First-principles data

Si–N bond scission by aqueous HF in the presence of H$_{3}$O⁺ for the SiH$_{3}$–NHSiH$_{3}$ cluster model of H-rich SiN_x or polysilazane (with 3 extra water molecules treated explicitly, 1 mol L⁻¹ preassembled etchant, via an associative pathway) was studied in DLPNO-CCSD(T)/CBS//B3LYP-D4 plus ωB97M-V/SMD solvation (remark: this method missed its lab check; the change with temperature is unreliable; ωB97M-V's Si-N barriers are far below those from measured etch rates), where its base-10 logarithm of the per-bond Eyring rate in s⁻¹ at 80 °C and a pre-associated etchant concentration of 1 mol L⁻¹ equals 7.6.

Within r2SCAN+rVV10, the reaction F* + H* → HF(g) (recombinative desorption) at an atom of a step's edge and a top atom bonded to it (Si-F and C-H) on stepped 4H-SiC(000-1) surface with bilayer steps, H-terminated except at the reaction site (cell cross-section 2.62 nm² parallel to the surface) (remark: the saddle may be that of another motion) is found to have a Bader charge of the reacting C atom at the transition state of -2.78 e, a Bader charge of the reacting Si atom at the transition state of 2.73 e, a Bader charge of the reacting F atom at the transition state of -0.75 e and a Bader charge of the reacting H atom at the transition state of 0.70 e.